DFT results

## rhombohedral ScZn2BiO6 [R3]
r2SCAN results
calculated largest E_g near the Fermi energy: 2.486 eV
calculated gap between the highest occupied and lowest unoccupied levels: 1.791 eV

## L12 Ni3Sn [Pm-3m], Zn substituting for Sn, 1 in 8
r2SCAN results
substitution energy: 0.44 eV

## orthorhombic tungsten hemicarbide [Pbcn], phosphorus at the carbon position, 1 in 8
SCAN+rVV10 results
remark: doubtful: it includes the strain energy of another functional's geometry
substitution energy: 2.36 eV

## rhombohedral BaLa2Co [R3m]
r2SCAN results
Debye temperature Θ_D from the average sound velocity: 97.84 K